DFT results

decomposition of H₂O* into OH* and H* over Ir(111) with MeCp preadsorbed at 1.9 × 10¹⁴ cm⁻², cell cross-section 1.61 nm^2 by r²SCAN+rVV10//rev-vdW-DF2 (remark: the same calculation in rev-vdW-DF2 missed its lab check on clean surfaces' barriers) -> reaction barrier measured from the adsorbed reactant 0.67 eV, reverse activation energy relative to the separately adsorbed products 0.69 eV
MoF₅* → MoF₄* + F* on Mo(110) precovered with 10.7 H/nm², cell cross-section 1.12 nm^2 by RPBE//rev-vdW-DF2 (remark: an adsorbed state may be short-lived) -> reaction barrier measured from the adsorbed reactant 0.08 eV